1. Cs2CuMnF6 (R3m): DFT-r2SCAN largest local magnetic moment (spin contribution) 4.600 μB
2. PdNi3GeSi3 (Pm): SevenNet-l3i5 (machine-learned potential) (remark: without LO-TO splitting) highest phonon wavenumber at q = 0 (without LO–TO splitting) 366 cm-1
3. NiAs-type titanium monotelluride (P63/mmc): DFT-PBEsol density of states within about 0.2 eV of the Fermi energy 0.657 states/eV per atom, mean Fermi velocity ⟨v_F⟩ 2.484 10⁵ m/s
4. ScGa2P2As (P-6m2): DFT (LDA) density of states within about 0.2 eV of the Fermi energy 0.152 states/eV per atom
5. scandium aluminate (ScAlO3) (R3c): DFT-PBE calculated direct band gap 4.767 eV
6. MnFeCoPd (P4mm): DFT-PBEsol atomic volume 12 Å³ per atom
7. BiSbS3, two-dimensional (2D) nanosheet: DFT-PBEsol softest optical mode frequency at q = 0 (negative if unstable) 49.52 cm-1
8. Be2Zn2SeSTe2 (P3m1): DFT-PBEsol m_h* (harmonic average over directions) 0.295 mₑ
9. L12 Ni3Mn: DFT-r2SCAN total magnetic moment per atom 1.4 μB/atom; vs lab value: saturation moment per atom 1.1 μB (Cu3Au(L1_2) type, ordered, extrapolated to 0 K, highest reported value)
10. Pb2TiSnO6 (P4mm), +1% uniaxial strain along [001]: DFT-PBEsol average transverse strain -0.300 %
11. Zr4C3N (R-3m), -0.75% biaxial strain parallel to (0001): vdW-DF2 density of states within about 0.2 eV of the Fermi energy 0.176 states/eV per atom, E_strained − E_unstrained 2.175 meV atom⁻¹, mean in-plane stress (negative in compression) -3.422 GPa
12. SnSiO4 (Cmmm), +2.4% biaxial strain parallel to (010): DFT-PBEsol d_max from O to its first coordination shell 2.269 Å, ε_⊥ (normal to the (010) plane) -0.523 %